SrPdZnGa2 (I-4m2), neutral Pd vacancy, 25-atom cell by PBEsol+DMFT -> largest screened d-shell local moment in the paramagnetic phase 0.022 Bohr magnetons, instantaneous d-shell moment (maximum over sites) 0.658 Bohr magnetons